Calculated properties

According to vdW-DF2, MgCp2 adsorbed on bare cubic TaN(100), distorted (adsorbed as the whole molecule, 0.65 per square nanometre) (remark: partly dissociated, with a bond stretched by over 18%; the thin slab distorts; the surface is metastable, as it has a lower form) has a shortest bond from adsorbate C to surface Ta of 2.31 Å.